At the AM05 level, hexagonal close-packed rhenium (+2.4% equibiaxial strain in (0001), other strain components zero) shows a ρ0 × λ (∥ c) of 4.647 10⁻¹⁶ Ω m², an E(ε) − E(0) of 45.59 meV/atom and an average in-plane stress (σxx + σyy)/2 (tensile > 0) of 20.00 GPa.